## atomic F on the Mo/Si-terminated tetragonal MoSi2(110) surface, 3 F adatoms per cell (5.6 nm⁻²), the most weakly bound one in its preferred site while the rest remain adsorbed
rev-vdW-DF2 results
maximum host-atom displacement induced by all F atoms in the cell: 0.26 angstrom
lattice distortion energy of the host per cell, induced by all F atoms together: 0.44 eV

## subsurface C interstitial in NiSi(010) (Ni/Si termination), cell convention b < a < c, C, 1.7 nm⁻², most stable site with depth d ≤ 2.15 Å
rev-vdW-DF2 results
remark: a host atom moved far off its site
maximum displacement of the host atoms: 1.47 angstrom
deformation energy E_def of the host lattice: 1.05 eV

## interstitial nitrogen just below the silicon-terminated (112) surface of tetragonal WSi2, least tightly bound of 4 adsorbed N per cell (4.8 per nm²), incorporated at its most favorable site up to 2.15 Å into the slab, with the others kept on the surface
rev-vdW-DF2 results
maximum host-atom displacement induced by all N atoms in the cell: 0.83 angstrom
lattice distortion energy of the host per cell, induced by all N atoms together: 2.45 eV

## C at a subsurface interstitial site of Al-terminated NiAl(100), C coverage of 1.5 atoms/nm², most favorable site 2.15 to 4.3 Å beneath the surface
rev-vdW-DF2 results
maximum displacement of the host atoms: 0.45 angstrom
deformation energy E_def of the host lattice: 1.06 eV